Calculated properties

## InSeO4F (space group C2/m)
r2SCAN meta-GGA results
occupation n_5s per In atom: 0.5
VBM-referenced center of mass of the occupied In 5s partial DOS: -5.69 eV
occupation n_5p per In atom: 0.7
VBM-referenced center of mass of the occupied In 5p partial DOS: -3.99 eV
occupation n_4p per Se atom: 1.4
VBM-referenced center of mass of the occupied Se 4p partial DOS: -5.18 eV